First-principles data

At the HSE06 ΔSCF on r2SCAN+rVV10 geometries level, a Si atom (in H8NSi3; bonded to 2 H and N, and to O of the surface) of the adsorbed product of the step O-H* + SiH3(NSi2H6) → O-SiH2(NSi2H6)* + H2 on a-SiO$_2$ with OH coverage of 4.1 nm⁻² (coverage = 0.69/nm2) (remark: not checked against measurements; one small patch, and a learned potential made the glass; the surface is metastable, as it has a lower form; the product may have lower forms) shows a ΔE$_B$(Si 2p3/2) relative to gaseous SiH$_3$(NSi$_2$H$_6$) (reference Si bound to 3 H and N) of 0.36 eV.
According to r2SCAN-D4/SMD//B3LYP-D4, Ge–H bond scission by OH⁻(aq) in the SiGe model cluster GeH(SiH$_3$)$_2$–H (3 more waters included explicitly, 1 mol dm⁻³ etchant, proceeds directly with no adduct) (remark: this method missed its lab check; the change with temperature is unreliable; ωB97M-V's barriers for Ge and SiGe are far above those from measured etch rates) has a lg(k/s⁻¹) per bond from Eyring theory at 80 °C and c(etchant) = 1 mol/L of -5.2.